Computed values

Q: What does r2SCAN meta-GGA give for Cu2ZnSiSe3S (Cm, No. 8)?
A: The BTE-calculated LTC along the a axis at room temperature using r2SCAN is 5.57 W/m-K, the r2SCAN lattice thermal conductivity κL in the b direction at room temperature from the phonon Boltzmann equation is 5.19 W/m-K, the c-axis lattice thermal conductivity at room temperature from the Boltzmann transport equation with r2SCAN is 5.56 W/m-K, the phonon MFP at 50% of cumulative κL at room temperature from the Boltzmann transport equation with r2SCAN is 163.2 nm, the average lattice thermal conductivity κL at room temperature without isotope scattering (Boltzmann transport equation, r2SCAN) is 5.45 W/m-K and the Γ_4ph/Γ_total of heat-carrying phonons at room temperature (r2SCAN, BTE) is 11.5 %.

Q: What does r2SCAN+rVV10 give for ilmenite sodium antimonate (R-3, No. 148)?
A: The BTE-calculated LTC along the a axis at room temperature using r2SCAN is 12.72 W/m-K, the r2SCAN lattice thermal conductivity κL in the b direction at room temperature from the phonon Boltzmann equation is 12.72 W/m-K, the c-axis lattice thermal conductivity at room temperature from the Boltzmann transport equation with r2SCAN is 3.35 W/m-K, the phonon MFP at 50% of cumulative κL at room temperature from the Boltzmann transport equation with r2SCAN is 44.2 nm, the average lattice thermal conductivity κL at room temperature without isotope scattering (Boltzmann transport equation, r2SCAN) is 9.63 W/m-K and the Γ_4ph/Γ_total of heat-carrying phonons at room temperature (r2SCAN, BTE) is 7.0 %.

Q: What does r2SCAN+rVV10 give for NaSb3O4Cl2 (Amm2, No. 38)?
A: The BTE-calculated LTC along the a axis at room temperature using r2SCAN is 4.12 W/m-K, the r2SCAN lattice thermal conductivity κL in the b direction at room temperature from the phonon Boltzmann equation is 3.81 W/m-K, the c-axis lattice thermal conductivity at room temperature from the Boltzmann transport equation with r2SCAN is 1.23 W/m-K, the phonon MFP at 50% of cumulative κL at room temperature from the Boltzmann transport equation with r2SCAN is 13.1 nm, the average lattice thermal conductivity κL at room temperature without isotope scattering (Boltzmann transport equation, r2SCAN) is 3.06 W/m-K and the Γ_4ph/Γ_total of heat-carrying phonons at room temperature (r2SCAN, BTE) is 7.7 %.

Task: estimate the r2SCAN+rVV10 result for chalcopyrite BeSnAs2.
Answer: BTE-calculated LTC along the a axis at room temperature using r2SCAN 26.28 W/m-K, r2SCAN lattice thermal conductivity κL in the b direction at room temperature from the phonon Boltzmann equation 26.28 W/m-K, c-axis lattice thermal conductivity at room temperature from the Boltzmann transport equation with r2SCAN 22.99 W/m-K, phonon MFP at 50% of cumulative κL at room temperature from the Boltzmann transport equation with r2SCAN 239.1 nm, average lattice thermal conductivity κL at room temperature without isotope scattering (Boltzmann transport equation, r2SCAN) 26.89 W/m-K and Γ_4ph/Γ_total of heat-carrying phonons at room temperature (r2SCAN, BTE) 7.8 %

Q: What does r2SCAN meta-GGA give for Ba2ZnO3 (C2/c)?
A: The BTE-calculated LTC along the a axis at room temperature using r2SCAN is 1.82 W/m-K, the r2SCAN lattice thermal conductivity κL in the b direction at room temperature from the phonon Boltzmann equation is 1.85 W/m-K, the c-axis lattice thermal conductivity at room temperature from the Boltzmann transport equation with r2SCAN is 2.17 W/m-K, the phonon MFP at 50% of cumulative κL at room temperature from the Boltzmann transport equation with r2SCAN is 31.2 nm, the average lattice thermal conductivity κL at room temperature without isotope scattering (Boltzmann transport equation, r2SCAN) is 1.95 W/m-K and the Γ_4ph/Γ_total of heat-carrying phonons at room temperature (r2SCAN, BTE) is 8.4 %.

Task: estimate the r2SCAN meta-GGA result for SrMg2Sb2 (P-3m1).
Answer: BTE-calculated LTC along the a axis at room temperature using r2SCAN 7.80 W/m-K, r2SCAN lattice thermal conductivity κL in the b direction at room temperature from the phonon Boltzmann equation 7.80 W/m-K, c-axis lattice thermal conductivity at room temperature from the Boltzmann transport equation with r2SCAN 7.05 W/m-K, phonon MFP at 50% of cumulative κL at room temperature from the Boltzmann transport equation with r2SCAN 45.1 nm, average lattice thermal conductivity κL at room temperature without isotope scattering (Boltzmann transport equation, r2SCAN) 7.68 W/m-K and Γ_4ph/Γ_total of heat-carrying phonons at room temperature (r2SCAN, BTE) 11.8 %

Task: estimate the r2SCAN+rVV10 result for cadmoindite (cadmium indium sulfide).
Answer: BTE-calculated LTC along the a axis at room temperature using r2SCAN 6.14 W/m-K, r2SCAN lattice thermal conductivity κL in the b direction at room temperature from the phonon Boltzmann equation 6.14 W/m-K, c-axis lattice thermal conductivity at room temperature from the Boltzmann transport equation with r2SCAN 6.14 W/m-K, phonon MFP at 50% of cumulative κL at room temperature from the Boltzmann transport equation with r2SCAN 157.7 nm, average lattice thermal conductivity κL at room temperature without isotope scattering (Boltzmann transport equation, r2SCAN) 6.16 W/m-K and Γ_4ph/Γ_total of heat-carrying phonons at room temperature (r2SCAN, BTE) 9.8 %

Q: What does r2SCAN meta-GGA give for CaFe2O4-type BaLa2O4?
A: The BTE-calculated LTC along the a axis at room temperature using r2SCAN is 1.49 W/m-K, the r2SCAN lattice thermal conductivity κL in the b direction at room temperature from the phonon Boltzmann equation is 2.73 W/m-K, the c-axis lattice thermal conductivity at room temperature from the Boltzmann transport equation with r2SCAN is 1.34 W/m-K, the phonon MFP at 50% of cumulative κL at room temperature from the Boltzmann transport equation with r2SCAN is 11.7 nm, the average lattice thermal conductivity κL at room temperature without isotope scattering (Boltzmann transport equation, r2SCAN) is 1.86 W/m-K and the Γ_4ph/Γ_total of heat-carrying phonons at room temperature (r2SCAN, BTE) is 17.9 %.